Computed values

crystal; space group; theory; energy separation between the two highest valence bands [eV]
HgGe2I4; R-3m; r2SCAN+rVV10; 0.18
monoclinic RbBSe3; P21/c; r2SCAN+rVV10; 0.17
rhombohedral BaCa6O17P4; R-3m; r2SCAN meta-GGA; 0.00
orthorhombic CuDyPbSe3; Pnma; r2SCAN meta-GGA; 0.00
BaSrMgAs2; Cmc21; r2SCAN+rVV10; 0.00
P2Se7; P-1; r2SCAN+rVV10; 0.10
monoclinic C8H10Cl2N6Zn; C2/c; r2SCAN+rVV10; 0.09
triclinic SnAu2K2S4; P-1; r2SCAN+rVV10; 0.22
BiIn2Te4; P4/nnc; r2SCAN+rVV10; 0.00
LiPb2Br4Cl; C2/m; r2SCAN+rVV10; 0.12
tetragonal In2CuAsTe2; I-4m2; r2SCAN+rVV10; 0.00
triclinic C10H10N5O6V; P-1; r2SCAN+rVV10; 0.00
monoclinic Al4La2Ba6O15; P2/c; r2SCAN meta-GGA; 0.00
monoclinic Sn2PaLi3S6; C2/m; r2SCAN meta-GGA; 1.14
tetragonal TlLiBr4; I-4; r2SCAN+rVV10; 0.00
triclinic Cu2BaP2S6; P-1; r2SCAN meta-GGA; 0.16
trigonal ZnYCsBr6; P312; r2SCAN+rVV10; 0.00
trigonal ThLi2Sb2; P-3m1; r2SCAN+rVV10; 0.00
orthorhombic GaBr2F; Pnna; r2SCAN+rVV10; 0.00
orthorhombic La2GeNbN5; Cmc21; r2SCAN meta-GGA; 0.00
cubic SrBa2TeO6; Fm-3m; r2SCAN meta-GGA; 0.00
orthorhombic Lu2Li4O5; Cmmm; r2SCAN meta-GGA; 0.06
Rb2Y2ZrS6; C2/m; r2SCAN+rVV10; 0.00
monoclinic C7H6ClN3; P21/c; r2SCAN+rVV10; 0.00